Within r2SCAN+rVV10, CrW2Se4S2 [Pc] is found to have a distance between the nearest chromium and sulfur atoms of 2.36 Å and a distance between the nearest tungsten and selenium atoms of 2.52 Å.

ZrCo3Si2 [P6/mmm] was studied in DFT (r2SCAN), where its distance between the nearest cobalt and silicon atoms equals 2.28 Å and its distance between the nearest zirconium and silicon atoms equals 2.87 Å.

Within r2SCAN+rVV10, C10H12N2O4Zn [P2/c] is found to have a C 2p orbital occupancy per atom of 2.7, a carbon 2p band centre (filled states only, valence band top at zero) of -4.43 eV, an O 2p orbital occupancy per atom of 4.8 and an oxygen 2p band centre (filled states only, valence band top at zero) of -2.64 eV.

Within DFT (r2SCAN), GdFe6Sn6 [Cmcm] is found to have an elastic shear modulus of 63.8 GPa, a modulus of elasticity of 158 GPa, a Poisson coefficient of 0.24, a theoretical density of 8.69 g/cc, a bulk modulus under hydrostatic loading of 101 GPa and a universal anisotropy index A^U of 0.25.

Ti3Mn4P4 [Immm] was studied in DFT (r2SCAN), where its elastic constant C11 equals 251 GPa, its elastic constant C12 equals 85.5 GPa, its elastic constant C13 equals 85.8 GPa, its elastic constant C22 equals 238 GPa, its elastic constant C23 equals 38.2 GPa and its elastic constant C33 equals 247 GPa.

Within DFT (r2SCAN), ErMoB3 [P21/m] is found to have a N_5d(E_F) of Er in states/(eV·Er atom) of 0.26, a N_4d(E_F) of Mo in states/(eV·Mo atom) of 0.51 and a N_2p(E_F) of B in states/(eV·B atom) of 0.069.

Within DFT (r2SCAN), ordered Sc2CTe0.5S0.5 [P-6m2] is found to have an elastic shear modulus of 80.2 GPa, a modulus of elasticity of 197 GPa, a Poisson coefficient of 0.23, a theoretical density of 4.51 g/cc, a bulk modulus under hydrostatic loading of 119 GPa and a universal anisotropy index A^U of 0.00.

Ba4ZnPu3O12 [P-1] was studied in r2SCAN+U, where its theoretical energy gap equals 1.3 eV.